First-principles data

[TPSS] Nb3WO8 [C2/m], +1.5% uniaxial strain along [010] (remark: doubtful: the average over energy may be far from the value at the Fermi level itself, and can even change the other way): density of states within about 0.4 eV of the Fermi level = 0.462 states/eV per atom
[PBE] CNNbZr [P4mm], P4mm order with 33% unlike pairs: density of states within about 0.4 eV of the Fermi level = 0.388 states/eV per atom, energy relative to the P4mm order with 17% unlike pairs = -10.90 meV/atom
[WC] Si11C [Cm], +1.5% shear strain between [010] and [001]: density of states within about 0.4 eV of the Fermi level = 0.081 states/eV per atom
[LDA] TiWAlC [P-3m1]: density of states within about 0.4 eV of the Fermi level = 0.373 states/eV per atom